First-principles data

formula	symmetry	theory	absorption edge at α = 10 μm⁻¹ [eV]	optical reflectance for 589 nm light [%]	589 nm refractive index	extinction coefficient at 589 nm	193 nm refractive index	extinction coefficient at 193 nm
BaCuAgO2	C2/c	DFT-PBEsol	2.279	26.13	3.061	0.288	1.576	1.294
AuCuS4	P2/c	LC-ωPBE	5.587	20.96	2.689	0.000	3.402	2.744
Sc4TaNb3O16	C2	DFT-PBEsol	3.781	18.80	2.531	0.000	1.899	1.637
AgGaP2Se6	C2	r²SCAN+D3(BJ)	2.288	31.29	3.508	0.314	2.502	1.855
BaIn2O4	P2_1/m	TASK	4.826	8.779	1.842	0.000	2.118	0.441
NaTePO5	P-1	DFT-r2SCAN	4.799	9.553	1.895	0.000	2.016	0.970
ordered Hf0.25Zr0.75O2	Pm	DFT-HSE06	6.003	15.59	2.305	0.000	3.200	0.353
MgBeGe2P4	C2	GW (G₀W₀@r²SCAN)	2.919	28.12	3.258	0.002	2.062	2.819